Crystal  Space group  Case  Functional  Remark  Result
tetragonal Ti₂CN  I4₁/amd, no. 141  vacancy-assisted Si migration, alloy with ordered site occupancy, diffusing atom at a Ti lattice site, forming a pair with a missing Ti atom  r²SCAN  not checked against measurements  vacancy–solute binding energy, positive for attraction 0.37 eV
amorphous HfO₂ with 6.7×10¹⁴ OH/cm²  -  reaction C3H7Cl2Si* + H2O → C3H8Cl2OSi + H* at a full inhibitor layer of trichloro(propyl)silane (bound by Si(nPr)Cl3 + H* → SiC3H7Cl2* + HCl; 2.5 per nm²), supercell area 1.19 nm², p_gas = 10 Pa  transition-state theory on r2SCAN+rVV10  this method missed its lab check on layers' densities and losses; a higher saddle may lie on the way; a lower path may exist; one patch of a glass that a learned potential made; other bonds change too; the loss may only thin the layer; with estimated vibrations  log10 of net reaction events per site per second at 150 °C, disregarding competing reactions -9.8; log10 of net reaction events per site per second at 250 °C, disregarding competing reactions -7.9; log10 of net reaction events per site per second at 350 °C, disregarding competing reactions -6.6; log10 of net reaction events per site per second at 450 °C, disregarding competing reactions -5.6